According to r2SCAN with HSE06 band edges, O vacancy in α-Ga4GeO8 [C2/m] (site 4i at 0.35 0 0.54, in the growth that favours it most) has an energy of formation for net charge +2 with the electron chemical potential at the VBM of -3.89 eV.

According to r2SCAN with HSE06 band edges, N_O in CuAuGa₂O₄ [#187] (2h site at (1/3, 2/3, 0.32)) has an acceptor level (0/-) above Ev of 0.13 eV and an acceptor level (0/-) below Ec of 1.36 eV.

According to DFT-HSE06, Va_P in chalcopyrite MgGeP₂ (remark: further charges may be stable) has a transition level (3+/+) above Ev of 0.13 eV, a transition level (3+/+) below Ec of 1.98 eV, a donor level (+/0) above Ev of 0.76 eV, a donor level (+/0) below Ec of 1.35 eV, an acceptor level (0/-) above Ev of 1.09 eV and an acceptor level (0/-) below Ec of 1.01 eV.

According to r2SCAN+rVV10 with HSE06 band edges, Va_As in Cs₃AsS₄ [#62] has a double donor level (2+/+) above Ev of 0.12 eV, a double donor level (2+/+) below Ec of 3.36 eV, a transition level (+/-) above Ev of 2.37 eV, a transition level (+/-) below Ec of 1.10 eV, a transition level (-/3-) above Ev of 3.35 eV and a transition level (-/3-) below Ec of 0.13 eV.

According to r2SCAN with HSE06 band edges, Va_B in Ba₂BN₂F [#62] has a number of singly occupied orbitals in the -3 charge state of 0.00.

At the DFT-HSE06 level, the TeF₄(102) surface [#19] (terminated by half a layer of F over F (out of Te₂F₃), Te (out of Te₂F₃), F, half a layer of F and F, from the bulk band edges) shows a conduction band minimum below the vacuum level of 3.59 eV.

According to DFT-r2SCAN, the HfZrMnRh(101) surface [#99] (terminated by Mn over Hf and, on the other side, terminated by Zr over Rh) has a mean E_surf of 2.55 J m⁻² and a directionally averaged mean tensile surface stress f of 1.6 N/m.

According to DFT-HSE06, Hᵢ in HgBeS₂ [#122] (remark: further charges may be stable) has a transition level (+/-) above Ev of 2.32 eV and a transition level (+/-) below Ec of 0.17 eV.

At the r2SCAN with HSE06 band edges level, S_Zn in 15R-ZnS (crystallographic site 3a located at 0, 0, 0) shows a double donor level (2+/+) above Ev of 0.11 eV, a double donor level (2+/+) below Ec of 3.31 eV, a donor level (+/0) above Ev of 0.71 eV, a donor level (+/0) below Ec of 2.71 eV, an acceptor level (0/-) above Ev of 2.00 eV and an acceptor level (0/-) below Ec of 1.42 eV.

According to DFT-HSE06, the (O_S–Nb_Mo) defect complex in 2H-MoS₂ has a magnetic moment (q = -1) of 0 Bohr magnetons.

At the DFT-r2SCAN level, the cubic Laves phase HfMo₂(111) surface (terminated by half a layer of Hf over Mo) shows a vacuum work function of 3.55 eV.

According to DFT-HSE06, the CoCl₂·H₂O(110) surface [#33] (terminated by H over H and O, from the bulk band edges) has an IP of 7.13 eV.

At the DFT-r2SCAN level, tetragonal YOF shows an E_above_hull of 17 meV/atom, an E_coh per atom of 6.81 eV per atom and a theoretical density of 5.14 g/cm3. Experiment gives YOF (rhombohedral, R-3m) a density of 5.23 g/cm³ (powder, X-ray density, X-ray diffraction).

At the DFT-r2SCAN level, the CaPdIn₂(001) surface [#63] (terminated by In over CaPd) shows a vacuum work function of 4.15 eV.

According to DFT-r2SCAN, Va_Fe (q = 0) in Zr₆FeSb₂ [#189] (Fe-rich) has a formation energy before geometry optimization of 1.26 eV and a ΔM_tot of 1.7 Bohr magnetons.

According to DFT-r2SCAN, the YAg₂Zn₃(101̄1) surface [#191] (terminated by half a layer of Zn over Ag) has an E_surf of 1.27 J m⁻².

At the r2SCAN with HSE06 band edges level, Hᵢ in SrCF [#12] shows an E_ZPL (hole capture, initial charge -1) of 3.05 eV and a relaxation energy E_rel (hole capture, initial charge -1) of 2.32 eV.

At the r2SCAN+U level, a randomly mixed alloy of YFe₀.₇₅Ti₀.₂₅O₃ [#62] shows an average titanium–oxygen nearest-neighbour (NN) separation of 1.97 Å and an average iron–oxygen nearest-neighbour (NN) separation of 2.05 Å.

According to DFT-HSE06, the ordered AgIn₀.₅Ga₀.₅TeSe(111̄) surface [#5] (terminated by Te over Ga, from the bulk band edges) has a conduction band minimum below the vacuum level of 4.60 eV.

At the r2SCAN with HSE06 band edges level, N_Se in chalcopyrite CuInSe₂ [#122] (at the defect's most favorable μ limit) shows an energy of formation for net charge 0 with the electron chemical potential at the VBM of 3.06 eV and an energy of formation for net charge -1 with the electron chemical potential at the VBM of 3.11 eV.

At the DFT-r2SCAN level, the V₂O₅(311) surface [#12] (terminated by O over V and O) shows an isotropic surface stress f (tensile positive) of 0.3 N/m.

At the r2SCAN with HSE06 band edges level, Hᵢ in KS₂O₃ [#9] shows a PL FWHM (300 K, hole capture, initial charge -1) of 0.56 eV.

At the DFT-r2SCAN level, the KCr₄O₈(110) surface [#87] (terminated by half a layer of K over O) shows an isotropic surface stress f (tensile positive) of 2.1 N/m.

At the DFT-HSE06 level, In on S's site in Sc3InS6 [R3] (site 9b at 0.01 0.31 0.1) (remark: further charges may be stable) shows a triple donor level (3+/2+) above Ev of 1.62 eV, a triple donor level (3+/2+) below Ec of 0.78 eV, a double donor level (2+/+) above Ev of 1.64 eV, a double donor level (2+/+) below Ec of 0.76 eV, a donor level (+/0) above Ev of 2.38 eV and a donor level (+/0) below Ec of 0.03 eV.